r2SCAN+U run on diopside (CaMgSi2O6) (No. 15) finished: shear modulus = 74 GPa, Young's modulus = 182 GPa; vs measured: shear modulus = 67 GPa (pyroxene, 300 K), Young's modulus = 170 GPa (diopside, sintered bioceramic)